Calculated properties

Mg5Se2Te3 (I-4m2) | vdW-DF-C09 (remark: doubtful) | directionally averaged hole effective mass (harmonic mean) 0.521 m0
Li2BaCaAs2 (P-3m1) | DFT (LDA) | directionally averaged hole effective mass (harmonic mean) 0.170 m0 | G_VRH 36.29 GPa | Young's modulus (Voigt–Reuss–Hill average) 86.84 GPa | single-crystal elastic constant C11 102.6 GPa | single-crystal elastic constant C12 20.54 GPa
SnSi3Ge2N8 (Pm) | DFT-HSE06 | directionally averaged hole effective mass (harmonic mean) 1.290 m0 | G_VRH 84.99 GPa | Young's modulus (Voigt–Reuss–Hill average) 223.6 GPa | highest phonon frequency at q = 0 for the cell used in the calculation 1043 1/cm | SnSi5N8–SnGe5N8 mixing energy (Pm endmembers as reference) 16.38 meV/atom | Poisson's ratio (Voigt–Reuss–Hill average) 0.315
Cs2SnI3Br (I4mm) | DFT-r2SCAN | directionally averaged hole effective mass (harmonic mean) 0.140 m0
SrMgNI (P-6m2) | DFT-r2SCAN | directionally averaged hole effective mass (harmonic mean) 0.542 m0
BaAg2SiS3Se (P1) | revTPSS | directionally averaged hole effective mass (harmonic mean) 0.421 m0
Ca2Y2AgAuSe2Te4 (Amm2) | DFT-r2SCAN | directionally averaged hole effective mass (harmonic mean) 0.431 m0
Hf2PtSe4Te2 (Cm) | r2SCAN+D3(BJ) | directionally averaged hole effective mass (harmonic mean) 0.242 m0